{"compound": "MnPd5Au2", "space_group": "P4/mmm, #123", "method": "r²SCAN", "formation energy [eV/atom]": -0.23}